Computed values

the reaction SiFN(CH3)2* → N(CH3)2* + SiF* on Ni-terminated δ-Ni2Si(100) (axes b < a < c) by rev-vdW-DF2 => length of the breaking N-Si bond in the transition state 2.54 Å, transition-state imaginary-mode wavenumber with immobile slab atoms, sign dropped 115 cm⁻¹, transition-state net Bader charge of the adsorbate -0.18 e, ΔZPE‡ (forward) -0.05 eV